{"compound": "(101)-oriented Y5NiAu4 surface", "space_group": "P4/mmm", "system": "13.8 Å thick film", "method": "HSE06", "remark": "doubtful: it includes the strain energy of another functional's geometry", "specific surface energy [J m⁻²]": 1.16}
{"compound": "Ir3Co4", "space_group": "I4/mmm", "system": "(101) surface, 7.9 Å film", "method": "PBEsol", "specific surface energy [J m⁻²]": 2.93}
{"compound": "(10-10)-oriented ScAuIn surface", "space_group": "P-62m", "system": "4.4 Å thick film", "method": "r2SCAN", "specific surface energy [J m⁻²]": 1.24}
{"compound": "(11-20)-oriented In3AlSb4 surface", "space_group": "P3m1", "system": "11.3 Å thick film", "method": "HSE06", "specific surface energy [J m⁻²]": 0.37}
{"compound": "(101)-oriented SrCa2Au3 surface", "space_group": "P4/mmm", "system": "13.8 Å thick film", "method": "r2SCAN+SOC", "specific surface energy [J m⁻²]": 0.88}
{"compound": "(100)-oriented SrAg2Bi2 surface", "space_group": "P4/nmm", "system": "9.5 Å thick film", "method": "HSE06", "remark": "doubtful: it includes the strain energy of another functional's geometry", "specific surface energy [J m⁻²]": 0.55}
{"compound": "Cs2UBr6 (cesium hexabromouranate(IV))", "space_group": "Fm-3m", "system": "(111) slab, 6.4 Å thick film", "method": "rMS-RPBEl", "remark": "doubtful: it includes the strain energy of another functional's geometry", "specific surface energy [J m⁻²]": -0.06}
{"compound": "(010)-oriented SrNiF4 surface", "space_group": "Cmc2_1", "system": "21.5 Å thick film", "method": "r2SCAN", "remark": "not the ground state", "specific surface energy [J m⁻²]": 0.45}
{"compound": "(10-10)-oriented Sc3Pt2Ga3 surface", "space_group": "P-62m", "system": "12.2 Å thick film", "method": "optB88-vdW", "remark": "doubtful: it includes the strain energy of another functional's geometry", "specific surface energy [J m⁻²]": 1.64}
{"compound": "(10-10)-oriented Sc3RhAl3Sn2 surface", "space_group": "P-62m", "system": "6.0 Å thick film", "method": "SevenNet-0 (machine-learned potential)", "specific surface energy [J m⁻²]": 1.03}
{"compound": "(11-20)-oriented Fe2Co3Ni2 surface", "space_group": "R3m", "system": "6.2 Å thick film", "method": "PET-OMat-S (machine-learned potential)", "specific surface energy [J m⁻²]": 2.42}
{"compound": "(11-20)-oriented RaCd2As2 surface", "space_group": "P-3m1", "system": "4.5 Å thick film", "method": "PBEsol", "specific surface energy [J m⁻²]": 0.53}
{"compound": "(100)-oriented RbLiSe surface", "space_group": "P4/nmm", "system": "20.5 Å thick film", "method": "PET-MAD-S 1.6 (machine-learned potential)", "specific surface energy [J m⁻²]": 0.39}
{"compound": "(110)-oriented SrAuAg surface", "space_group": "Pnma", "system": "6.0 Å thick film", "method": "r2SCAN+SOC", "remark": "doubtful: it includes the strain energy of another functional's geometry", "specific surface energy [J m⁻²]": 0.85}
{"compound": "(110)-oriented Sc2FePt surface", "space_group": "P4/mmm", "system": "4.5 Å thick film", "method": "PET-OMat-S (machine-learned potential)", "specific surface energy [J m⁻²]": 1.18}
{"compound": "(110)-oriented ZrTaRu surface", "space_group": "I4mm", "system": "11.3 Å thick film", "method": "OFR2", "remark": "doubtful: it includes the strain energy of another functional's geometry", "specific surface energy [J m⁻²]": 2.33}
{"compound": "(11-20)-oriented BaPdP surface", "space_group": "P6_3/mmc", "system": "6.2 Å thick film", "method": "r2SCAN+SOC", "specific surface energy [J m⁻²]": 0.88}
{"compound": "In2W3O12 (indium tungstate)", "space_group": "Pbcn", "system": "(100) slab, 13.5 Å thick film", "method": "optB86b-vdW", "remark": "doubtful: it includes the strain energy of another functional's geometry", "specific surface energy [J m⁻²]": 0.43}
{"compound": "(101)-oriented BaRh2Ge2 surface", "space_group": "I4/mmm", "system": "11.8 Å thick film", "method": "LDA", "remark": "doubtful: it includes the strain energy of another functional's geometry", "specific surface energy [J m⁻²]": 1.44}
{"compound": "(110)-oriented SrZrPt2 surface", "space_group": "P4/mmm", "system": "12.0 Å thick film", "method": "rMS-RPBEl", "remark": "doubtful: it includes the strain energy of another functional's geometry", "specific surface energy [J m⁻²]": 0.83}
{"compound": "(101)-oriented Fe5Co3Pt2 surface", "space_group": "P4/mmm", "system": "10.8 Å thick film", "method": "r2SCAN", "specific surface energy [J m⁻²]": 2.49}
{"compound": "(11-20)-oriented LaTaSi3 surface", "space_group": "P6_3/mmc", "system": "12.4 Å thick film", "method": "PET-OMAD-S (machine-learned potential)", "specific surface energy [J m⁻²]": 1.63}
{"compound": "(100)-oriented SrMg2PtSi surface", "space_group": "I4mm", "system": "8.8 Å thick film", "method": "HSE06", "remark": "doubtful: it includes the strain energy of another functional's geometry", "specific surface energy [J m⁻²]": 1.03}
{"compound": "(001)-oriented MgSc3In surface", "space_group": "Cmcm", "system": "9.3 Å thick film", "method": "LDA (VWN)", "remark": "doubtful: it includes the strain energy of another functional's geometry", "specific surface energy [J m⁻²]": 1.27}